Calculated properties

formula & case & functional & remark & result \\
\hline
atomic O on the mono-Cl Ge(100) 2×1 dimer surface & coverage 0.78 per nm² & rev-vdW-DF2//r2SCAN+rVV10 & not checked against measurements; a bond of the surface opens & E_ads (negative for stable adsorption) -5.52 eV; adsorption energy using one-half the total energy of free O2 as the zero -2.44 eV \\
HNMe2 adsorbed on α-cristobalite SiO2(101) with 4.9 F per nm² & coverage 0.61 per nm², intact & RPBE-D3//r2SCAN+rVV10 & not checked against measurements & E_ads (negative for stable adsorption) -0.53 eV \\
atomic O adsorbed on a-Ta2O5 with 4.7 OH nm⁻² & coverage 0.79 per nm² & HSE06-D3//r2SCAN+rVV10 & not checked against measurements; one small patch, and a learned potential made the glass; the surface is metastable, as it has a lower form; a bond of the surface opens & E_ads (negative for stable adsorption) -2.00 eV; adsorption energy using one-half the total energy of free O2 as the zero 0.72 eV \\
CH3F adsorbed on the clean Co(0001) surface & coverage 1.19 per nm², intact & vdW-DF2 & the same calculation in r2SCAN+rVV10 missed its lab check & E_ads (negative for stable adsorption) -0.21 eV \\
CH3CH(CH3)NCCH2 on Ni/Si-terminated NiSi(111) & - & optB88-vdW//rev-vdW-DF2 & the same calculation in rev-vdW-DF2 missed its lab check & adsorption energy (negative values indicate binding) -2.69 eV; formation energy taking CH4(g), NH3(g) and H2(g) as reference states 3.39 eV \\
dmbd adsorbed on Ru/Si-terminated CsCl-type RuSi(110) & dmbd: 2,3-dimethylbutadiene & rev-vdW-DF2 & this method missed its lab check & adsorption energy (negative values indicate binding) -1.52 eV; formation energy w.r.t. CH4(g) + H2(g) 4.29 eV \\
CH3CH2CH3 on Al/Co-terminated CoAl(110) & - & rev-vdW-DF2 & this method missed its lab check & adsorption energy (negative values indicate binding) -0.36 eV; formation energy w.r.t. CH4(g) + H2(g) 0.98 eV \\
atomic O adsorbed on 4H-SiC(0001), with one H on each top Si atom & coverage 1.02 per nm² & HSE06-D3//r2SCAN+rVV10 & not checked against measurements; at best metastable, as a reacted form is lower in r2SCAN+rVV10; a bond of the surface opens & E_ads (negative for stable adsorption) -3.17 eV; adsorption energy using one-half the total energy of free O2 as the zero -0.45 eV \\
MeOH adsorbed on amorphous HfO2 with 6.7 F per nm² & coverage 0.84 per nm², intact & RPBE-D3//r2SCAN+rVV10 & not checked against measurements; one small patch, and a learned potential made the glass; the surface is metastable, as it has a lower form; a bond of the surface opens & E_ads (negative for stable adsorption) -1.21 eV \\
ZrCp(NMe2)3 adsorbed on bare Cu2O(111) & coverage 0.81 per nm², intact & HSE06-D3//r2SCAN+rVV10 & not checked against measurements; partly dissociated, with a bond stretched by over 18%; distant slab atoms move, so it may depend on the cell's size; the surface is metastable, as it has a lower form & E_ads (negative for stable adsorption) -3.44 eV \\
Ru(CH2CHCHCH2)(PhEt) adsorbed on Ru(0001) precovered with 3.8 NH per nm² & 1.59 nm² cell, PhEt: ethylbenzene & rev-vdW-DF2 & this method missed its lab check on clean surfaces & adsorption energy (negative values indicate binding) -2.11 eV; coverage-induced change in adsorption energy from the clean surface (positive if weaker) 1.28 eV \\
adsorbed B2H6 on unpassivated Si(100) with a p(2×2) buckled-dimer reconstruction & coverage 0.85 per nm², intact & r2SCAN+rVV10 & this method missed its lab check; at best metastable, as a reacted form is lower in r2SCAN+rVV10 & E_ads (negative for stable adsorption) -0.42 eV \\